First-principles data

At the DFT-PBEsol level, CoGaPtTi (100) (space group I-4m2, No. 119) (d_slab = 9.6 Å) shows a work function of 4.38 eV. According to DFT-r2SCAN, the (100) surface of NbPt (space group Pmma) (11.5 Å film) has a work function of 4.68 eV. At the vdW-DF3-opt2 level, Ba6FO5 (010) (space group C2/m, No. 12) (d_slab = 17.4 Å) shows a work function of 2.57 eV. According to DFT-r2SCAN, InTi3 (100) (space group Pmmn, No. 59) (d_slab = 11.8 Å) has a work function of 4.32 eV. At the DFT-r2SCAN level, Ir3Zn7 (100) (space group C2/m, No. 12) (d_slab = 13.3 Å) shows a work function of 4.81 eV. According to DFT-r2SCAN, Pt2Si2Zr (100) (space group P4/nmm, No. 129) (d_slab = 3.9 Å) has a work function of 4.15 eV. According to DFT-HSE06, GaSn2Y6 (10-10) (space group P-62m, No. 189) (d_slab = 7.1 Å) has a work function of 3.08 eV. According to HISS+SOC, Al3RhRu2 (110) (space group P4/mmm, No. 123) (d_slab = 4.2 Å) has a work function of 4.80 eV.